Simulation summary

Q: What does a dielectric-dependent hybrid + SOC give for La0.5Y0.5ScO3/La0.5Y0.5Al0.75Lu0.25O3 on SrTiO3(001)?
A: The calculated energy gap of the first layer is 6.366 eV and the calculated energy gap of the second layer is 6.860 eV.